Computed values

Hg3SnTe3S (space group Cm) | r²SCAN | DOS within ~0.4 eV of EF 0.267 states/eV per atom
strontium indium oxide (SrIn5O8) (space group F-43m) | GGA-PBEsol | DOS within ~0.4 eV of EF 0.089 states/eV per atom
NbW3S3Se5 (space group P3m1), at 1 GPa | LDA | DOS within ~0.4 eV of EF 0.232 states/eV per atom
Ni6SiGe (space group R-3m), uniaxial ε_[0001] = +1.5%, ε⊥ = 0 | r²SCAN | DOS within ~0.4 eV of EF 0.643 states/eV per atom | strain energy 2.833 meV/atom | uniaxial normal stress (compression negative) 5.600 GPa
Ti2Si2O7 (space group C2/m), +2.25% axial strain in the [010] direction | LDA | DOS within ~0.4 eV of EF 0.553 states/eV per atom | spin polarization near EF 63.22 % | largest local magnetic moment (spin contribution) 0.811 μB
Ti2Co8Zn3InGa2 (space group I4/mmm), lattice fixed to that of Ti2Rh8Zn3InGa2 | WC | DOS within ~0.4 eV of EF 0.754 states/eV per atom
titanium chromium niobium oxide (TiCr2NbO8) (space group C222), under 4.5 GPa | v2-sregTM | DOS within ~0.4 eV of EF 0.199 states/eV per atom | spin polarization near EF 99.83 % | largest local magnetic moment (spin contribution) 2.372 μB
VW3Se8 (space group Imm2) | GFN1-xTB (tight binding) | DOS within ~0.4 eV of EF 0.415 states/eV per atom
Cu2ZrTe3 (space group P21/m) | rev-vdW-DF2 | DOS within ~0.4 eV of EF 0.176 states/eV per atom
osmium indium oxide (OsInO4) (space group P2_1/c) | mTASK | DOS within ~0.4 eV of EF 0.124 states/eV per atom | spin polarization near EF 49.61 % | largest local magnetic moment (spin contribution) 2.304 μB
NiAu2 (space group Cmmm), Cmmm order | GGA-PBEsol (remark: doubtful: it relaxed to a cell whose proportions differ from the given one's by over 8%) | DOS within ~0.4 eV of EF 1.223 states/eV per atom | largest normal-mode wavenumber at the simulation cell's Brillouin-zone center 198.9 cm^-1 | energy relative to the ordered I4/mmm structure 36.52 meV/atom
Y2Ni8SiGe (space group Immm), (001) biaxial strain, ε = +2% | r²SCAN | DOS within ~0.4 eV of EF 0.628 states/eV per atom | strain energy 9.487 meV/atom | direction-averaged in-plane stress σip (positive for tension) 5.422 GPa